DFT results

At the GGA-PBEsol level, SrAl2Se4 (P4/nbm) shows a bulk modulus B of 34 GPa. At the GGA-PBEsol level, SnSi₃O₈ (Immm) shows a bulk modulus B of 255 GPa. According to GGA-PBEsol, Zr2PdCu3Al2 (P3m1) has a bulk modulus B of 145 GPa. According to GGA-PBEsol, YHf₂Al₆ (P6/mmm) has a bulk modulus B of 104 GPa. At the MACE-MPA-0 (machine-learned potential) level, KSc₂NbO₆ (R3) shows a bulk modulus B of 110 GPa. According to SevenNet-l3i5 (machine-learned potential), Ba₂CdBi₂ (Cmc2₁) has a bulk modulus B of 19 GPa. At the MACE-MPA-0 (machine-learned potential) level, IrGa₂ (Immm) shows a bulk modulus B of 156 GPa. At the PET-OMat-S (machine-learned potential) level, La₂GaSn₂Ge (P-6m2) shows a bulk modulus B of 51 GPa.